First-principles data

At the r2SCAN meta-GGA level, Sc5SeP4 [R-3m] shows a mass per unit volume of 3.713 g/cm^3, a mean nearest-neighbour distance of 2.637 Å, a unit cell dimension a of 3.778 Å, a c-axis lattice parameter of 46.41 Å and an average distance from the P site to its 6 nearest neighbors of 2.646 Å.